DFT results

We ran r2SCAN+rVV10 shifted to the HSE06 gap on Au₂BrCl₃Rb₆ [C2/m] and found that its zero-frequency electronic refractive index is 1.77, its ion-clamped dielectric constant is 3.14, its 589 nm refractive index is 1.84, its Δn (long-wavelength limit) is 0.021, its birefringence at a wavelength of 589 nm is 0.040 and its Abbe number is 14.
When PdAuGa3 [Immm] is calculated with r2SCAN, the closest Pd–Ga contact distance is 2.59 angstrom and the closest Au–Ga contact distance is 2.62 angstrom.
We ran r2SCAN on La₂Ni₃Zn₂ [C2/m] and found that its hyperbolic bandwidth is 0.00 eV and its absorptive part ε_2 of the interband dielectric function averaged from 800 to 2500 nm is 42.
We ran r2SCAN+U on potassium lead hexanitronickelate(II) [Fm3̄] and found that its modulus of rigidity (G) is 16.6 GPa, its E-modulus is 43.4 GPa, its lateral contraction ratio ν is 0.31, its mass per unit volume is 3.49 g/cm^3, its bulk modulus is 37.8 GPa and its universal anisotropy is 2.2.